At the transition-state theory on r²SCAN+rVV10 level, the reaction GeH4(g) → GeH3* + H* (dissociative adsorption) at two neighbouring rebonded atoms at a step's foot (bare Si and bare Si) on clean stepped Si(001)-2×1 with rebonded SB steps (cell cross-section 4.73 nm² parallel to the surface) (remark: this method missed its lab check on barriers; other bonds change too; the steps were kept buckled, though a level form with spins is lower in some methods) shows a log k (base 10, s⁻¹) referenced to the adsorbed state, T = 400 °C of 10.6, a log k (base 10, s⁻¹) referenced to the adsorbed state, T = 600 °C of 10.9, a log k (base 10, s⁻¹) referenced to the adsorbed state, T = 800 °C of 11.1 and a log k (base 10, s⁻¹) referenced to the adsorbed state, T = 1000 °C of 11.3. According to HSE06 on r²SCAN geometries, a Zn atom (bonded to 4 O; 3.61 Å from the defect) at an O vacancy holding one H (charge +1; as H on metal; the missing O was bonded to 4 In; nearest metals In at 1.9 Å, In at 2.3 Å, In at 2.3 Å, In at 2.4 Å and In at 3.8 Å) in In-Ga-Zn oxide (amorphous, 5:1:6 metal atomic ratio) (remark: such values missed their lab check; a learned potential made the glass) has a ⁶⁷Zn quadrupolar coupling constant C_Q of -21.9 MHz. According to r²SCAN+rVV10, the removal of one surface atom as SO2(g) on O/ML-MoS2 at 8.6 O per nm² (simulation cell with a 1.40 nm² cross-section parallel to the surface) (remark: not checked against measurements; a rebuilt layer, which a real surface needn't reach; an upper bound; its electronic state is in doubt) has a lowest removal energy found among the sites, with any ligands supplied by the surface of 0.33 eV. At the r²SCAN+rVV10 level, Te-substituted HfO2 (monoclinic, P21/c) with a Te cation fraction of 3.12% (unstressed, disorder represented by a single Hf31TeO64 quasirandom cell) (remark: not checked against measurements) shows an ε_∞ (mean) of 4.64. According to optB86b-vdW, a parallel bilayer of SnSe2 on HfSe2 in AbC BcA stacking (sites lettered from the bottom, anions in capitals, strained to a common lattice) (remark: not checked against measurements) has an out-of-plane potential difference (top minus bottom, in vacuum) of -103.6 mV, a wavenumber of the rigid-layer shear mode of 10.8 1/cm and a rigid-layer breathing mode frequency of 26.4 1/cm. At the HSE level, C_Si near the interface of SiO2 with the polar (0001) and (000-1) faces of 4H-SiC (at a depth of 0.8 Å in 4H-SiC, measured from interface 1 between its Si face (0001) and SiO2) (remark: one site in one model; a metastable level; this method missed its lab check) shows an E(0/-1) − E_V in terms of the 4H-SiC valence band edge of 3.01 eV and an E(-1/-2) − E_V in terms of the 4H-SiC valence band edge of 2.97 eV. According to harmonic transition-state theory on optB88-vdW//rev-vdW-DF2, BBr3(a) → BBr2(a) + Br(a) on the Mo(321) facet (remark: the same calculation in rev-vdW-DF2 missed its lab check on barriers; no saddle, as the path falls straight to the products; a reactant or product has no intact minimum; further bonds break past the saddle) has a log10 of the backward rate constant in site⁻¹ s⁻¹ at 300 °C and unit coverages of 3.8. At the HSE level, a Si atom (bonded to 1 O at 1.96 Å and 3 Si at 2.33 to 2.44 Å; 0.0 Å from the defect's centre; 0.5 Å into the Si from the Si/SiO2 interface at the channel's upper face) at a Si dangling bond (backed by three Si, a centre of the Pb family) (charge +1; 0.5 Å into the Si from the Si/SiO2 interface at the channel's upper face) in a stack of HfO2/SiO2 bilayer on (110) silicon (remark: one small model of the interface) shows a ground-state Si partial charge from intrinsic atomic orbitals of 0.32 e.